At the HISS level, the B_Si-C_Si associate in beta-trisilicon tetranitride [No. 176] (M_tot = 2 μ_B at q = +1, M_tot = 1 μ_B at q = 0, metastable state at q = +1) (remark: such barriers missed their lab check, and real ones can be far lower) shows a classical capture barrier from the configuration-coordinate curves (hole capture at charge 0) of 0.02 eV and a Marcus capture barrier (hole capture at charge 0) of 0.03 eV.